Simulation summary

According to r²SCAN+D4, Bi4S4I3Cl (P3m1) (remark: doubtful: it includes the strain energy of another functional's geometry) has an energy relative to the composition-weighted average of BiSCl and BiSI in their P3m1 forms of 2.745 meV per atom.